Calculated properties

## O vacancy defect near the interface of an amorphous Al₂O₃ film with a β-Ga₂O₃(-201) substrate, 1.0 Å into the amorphous Al2O3 from interface 2, total charge 0, reaction: the O vacancy + H2 → 2 H on its cations
HSE06 results
remark: one path at one site in one model; not checked against measurements
relative energy of the initial state (zero: separated neutral site and H₂ gas molecule): 0.51 eV
energy at the top of the minimum-energy path relative to the unreacted neutral site and isolated H₂: 1.58 eV
final-state energy on the reaction path, measured from the unreacted neutral site and isolated H₂: -1.31 eV

## reaction Zr(CH3CH(CH2)CH3)F3* + H* → ZrF3* + CH3CH(CH3)CH3* on Al-terminated D023-ZrAl3(110)
optB88-vdW//rev-vdW-DF2 results
remark: this method puts whole depositions too far uphill
energy of reaction with all species adsorbed separately: 0.31 eV

## polar Pca2₁ phase of HfO₂ with 12.5 cat.% Ti, (111) film at +2% biaxial strain, one quasi-random Hf28Ti4O64 cell, uniform polarization reversal through the tetragonal structure
LDA results
remark: not checked against measurements; the tetragonal structure is distorted
barrier height for polarization switching: 59.4 meV per formula unit
energy difference between the reversed and initial states at fixed dopant positions: 5.6 meV per formula unit
c-axis spontaneous polarization, half the polarization change on switching: 51.3 μC/cm2

## amorphous phase of In-Ga-Zn-O with 3:1:2 cation stoichiometry, O atom (bonded to 1 In and 2 Zn; 3.41 Å from the defect) at interstitial H (charge -1; as H on metal; nearest metals In at 1.9 Å, In at 2.0 Å, Zn at 2.3 Å, Zn at 2.8 Å and In at 3.2 Å)
LAK on r²SCAN geometries results
remark: such values missed their lab check; a learned potential made the glass; usually not the lowest form at this charge
¹⁷O quadrupole coupling C_Q (eQV_zz/h): 2.99 MHz

## entrance-channel complex for gas-phase formation of Co(SiClF₂)Cl from CoCl₂ and SiF₂ by insertion, quartet
PBE0-D3(BJ)//ωB97X-D3(BJ) results
remark: not checked against measurements
ΔH(298 K) relative to separated reactants: -61.2 kJ mol⁻¹

## beta-Ga2O3 in C2/m, Li on Ga's site next to interstitial H, charge +1, spin 1, on the Ga site with 4 O at a mean 1.84 Å, about Cs symmetry, nucleus: Ga with 4 O at 1.83 to 1.86 Å, 3.26 Å from the atom with the most spin, mean of 2 alike
r²SCAN on HSE06 geometries results
C_Q(⁶⁹Ga): 17.4 MHz
net spin within the atom's Voronoi cell: -0.002 electrons

## ZnSe (F-43m) with Cu on 6.25% of the Zn sites (1.4×10²¹ cm⁻³), periodic array of neutral dopants, at the undoped r2SCAN lattice, no spin-orbit coupling
r2SCAN results
remark: not checked against measurements
hole–dopant coupling strength (RMS matrix element × cell volume, Δk = 0.78 Å⁻¹, 0.21 eV from the VBM): 140 eV Å³

## amorphous SiO₂ with a monoclinic HfO₂(001) overlayer, O atom (bonded to 2 Si at 1.63 to 1.66 Å with an angle of 118°; 5.2 Å from the defect's centre; 1.2 Å into the amorphous SiO2 from the interface) at an O vacancy (charge 0; 2.5 Å into the monoclinic HfO2 from the interface) in a stack
r²SCAN ΔSCF on HSE06 geometries results
remark: atoms' shifts narrowly missed their lab check; one small model of the interface; includes this model's interface dipole
shift in the oxygen 1s binding energy from its average in the interior of the monoclinic HfO₂ in the structure without the defect: 1.30 eV

## O interstitial near the interface between HfO₂/SiO₂ and Si₀.₇₅Ge₀.₂₅(001) strained to Si, 0.0 Å into the Si0.75Ge0.25 from interface 1, the upper (001) face of Si0.75Ge0.25 against SiO2, bonded to 2 Si at charge 0, bonded to 2 Si at charge -2
r2SCAN results
remark: one site in one model; one charge is only metastable; its rebonding leaves an atom further out short of a bond; not converged with the cell's size; the same calculation in HSE06 missed its lab check
ε(-1/-2) − E_VBM, Si₀.₇₅Ge₀.₂₅: 0.77 eV

## ZrC in Fm-3m, no. 225, Nb diffusion via vacancies, on Zr's site, paired with a vacancy of Zr
PBEsol on r²SCAN geometries results
remark: the same calculation in r2SCAN missed its lab check; a lower path may be missing; may be too low, as another hop didn't converge
activation energy for diffusion with a frozen-in vacancy concentration: 4.76 eV

## the gas-phase abstraction RhH(CO)4 + Cl → Rh(CO)4 + HCl
PW6B95-D3(BJ)//ωB97X-D3(BJ) results
remark: the same calculation in ωB97M-V missed its lab check on activation energies
enthalpic barrier at 298 K from infinitely separated reactants along the doublet reaction path: -75.8 kJ mol⁻¹

## surface reaction IrH(PF₃)₄_ads → Ir(PF₃)₄_ads + H_ads on Ir(111) with 5.6 × 10¹⁴ cm⁻² of preadsorbed CO, 1.61 nm² cell
harmonic transition-state theory on rev-vdW-DF2 results
remark: this method missed its lab check on clean surfaces' barriers; an adsorbed state may be short-lived; the barrier may be too high, as the path starts above the reactants' lowest state; may be too fast, as any rise to the separated fragments isn't counted
log10 k_fwd (s⁻¹) at 200 °C: 0.3
log10 k_fwd (s⁻¹) at 300 °C: 2.4
log10 k_fwd (s⁻¹) at 400 °C: 3.9

## p(2×2) asymmetric-dimer phase of clean Si₀.₅Ge₀.₅(100), F atom (in F5W; bonded to W; F-W 1.86 Å) of reacted WF6 (split into F5W (on Ge and Si) and F (on Si)), coverage 0.82 per nm²
r²SCAN ΔSCF on r²SCAN+rVV10 geometries results
remark: its lab check passed, but had no case like this; one random arrangement of the alloy; other products may be lower; less sure, as electrons probably drifted into a level that the hole pulls down
F 1s BE (vs. E_vac of the adsorbate-free surface, one-point calibration to experiment): 689.51 eV

## bare monoclinic ZrO2(-111), O atom (bonded to C, and to Zr of the surface; O-C 1.27 Å, O-surface Zr 2.20 Å) of intact adsorbed W(CO)6, coverage 0.75 per nm²
PBEsol ΔSCF on r²SCAN+rVV10 geometries results
remark: its lab check passed, but had no case like this
O 1s BE (vs. E_vac of the adsorbate-free surface, one-point calibration to experiment): 536.30 eV
O 1s BE shift from the substrate signal: 0.96 eV

## the reaction Cu(hfac)(vtms)* → Cu(vtms)* + hfac* on Al-terminated θ-CuAl2(001) precovered with 5.5 C2H5 per nm², 1.83 nm² cell, hfac: hexafluoroacetylacetonate, vtms: vinyltrimethylsilane, SiC5H12
harmonic transition-state theory on rev-vdW-DF2 results
remark: this method missed its lab check on clean surfaces' barriers; the surface itself rearranges; it may split as it lands; the layer rearranges into a higher form than its reference, and a lower one may exist; no saddle was found on the path; may be too fast, as any rise to the separated fragments isn't counted
log10 k_fwd (s⁻¹) at 200 °C: -0.8
log10 k_fwd (s⁻¹) at 300 °C: 1.4
log10 k_fwd (s⁻¹) at 400 °C: 2.9

## decomposition of adsorbed CHCHCCHCHCHCCO to adsorbed CHCHCCHCHCHC and adsorbed CO on the Rh(100) surface
harmonic transition-state theory on rev-vdW-DF2 results
remark: this method missed its lab check on barriers
log10 k_fwd (s⁻¹) at 200 °C: 6.7
log10 k_fwd (s⁻¹) at 300 °C: 7.9
log10 k_fwd (s⁻¹) at 400 °C: 8.7
lg(k_rev/s⁻¹) at 300 °C, site-normalised, unit coverages: 1.0